Simulation summary

formula & symmetry & theory & result & observed \\
\hline
In2Ga4O9 & P-3c1, no. 165 & r²SCAN+rVV10 & computed bandgap 2.7 eV & - \\
MnP-type chromium(III) phosphide & - & LDA & theoretical density 5.99 g/cm3; decomposition energy (negative if stable) -67 meV atom⁻¹; electronic DOS g(EF) 0.70 per eV per atom & density = 5.46 g/cm³ (MnP type, powder, direct density measurement) \\
Ca5CdO6 & C2/m, no. 12 & DD-r²SCANH with spin-orbit coupling & computed bandgap 6.0 eV & - \\
Ti2ZnN & P6_3/mmc, no. 194 & PBEsol & ρph(300 K) along the most conductive axis 27.32 μΩ·cm; maximum-to-minimum directional resistivity ratio 1.72; resistivity due to phonon scattering at 77 K, calculated with Ziman's formula 4.46 μΩ·cm; phonon-limited temperature coefficient of resistivity α (300 K) 0.392 % per K; τ_Drude(300 K) 11.4 fs; DFT-PBEsol intraband plasma frequency 3.68 eV & - \\
LiBC & P63/mmc & r2SCAN & incompressibility 159 GPa & - \\
AgAl5S8 & F-43m, no. 216 & r²SCAN+rVV10 & shear modulus G 37 GPa; Young's modulus of elasticity 98 GPa & - \\
ScCrO4 & Cmmm, no. 65 & r²SCAN+U & V/N 11 Å³/atom & - \\
PtIn6Ge2O9 & Fm-3m, no. 225 & r²SCAN+rVV10 & incompressibility 145 GPa & - \\